Simulation summary

(010)-oriented NiSi (Pnma axes, b shortest) with 10.6 iodine atoms per square nanometer adsorbed on its previously bare surface, in-plane supercell area: 1.13 nm2 | r2SCAN+rVV10 (remark: a rebuilt layer, which a real surface needn't reach; the starting surface has a lower form) | number of cleaved back bonds in the supercell 18
previously adsorbate-free noncrystalline InGaZnO4 surface carrying 12.0 hydrogen adatoms per square nanometer, in-plane supercell area: 1.16 nm2 | r2SCAN+rVV10 (remark: a rebuilt layer, which a real surface needn't reach; one patch of a glass that a learned potential made) | number of cleaved back bonds in the supercell 12
rearranged form of bare β-Si3N4(0001), after replacing 2 N by 3 O at 1.3 places per nm², in-plane supercell area: 1.50 nm2 | r2SCAN+rVV10 (remark: a rebuilt layer, which a real surface needn't reach) | number of cleaved back bonds in the supercell 3
initially bare bixbyite In2O3(111) surface at an adsorbed HF coverage of 5.1 nm⁻², in-plane supercell area: 1.78 nm2 | r2SCAN+rVV10 (remark: a rebuilt layer, which a real surface needn't reach) | number of cleaved back bonds in the supercell 6